Compound & Symmetry & Case & Functional & Remark & Result \\
\hline
Ru$_{2}$PtNi & #123 & - & PBEsol & - & elastic stiffness c13 240.4 GPa; elastic stiffness c33 420.3 GPa; elastic stiffness c44 195.0 GPa; Poisson's ratio (Hill) 0.298; longitudinal sound speed in the polycrystalline material 5.813 km s⁻¹; v$_{t}$ (polycrystal) 3.118 km s⁻¹ \\
WMoSe2Te2 & P-6m2 & - & rev-vdW-DF2 & without LO-TO splitting & highest-frequency Γ mode without LO–TO splitting 288 cm⁻¹ \\
CoZn5O6 & P3m1 & -1% biaxial strain in the (0001) plane & PBEsol & - & volume 12 Å³/atom \\
AlGe$_{2}$TaO$_{6}$ & #225 & at 4 GPa & LDA & - & volume 11 Å³/atom \\